Compound; Space group; Case; Theory; Defect formation energy [eV]
Rh5In7; #107; neutral In vacancy (site 2 of 3), 36-atom cell, Rh-rich; PET-OMAD-S (machine-learned potential); 1.83
SrRhAuGa2; P4/nmm; neutral Rh-on-Au antisite, 30-atom cell, from the pure elements; r²SCAN; -0.09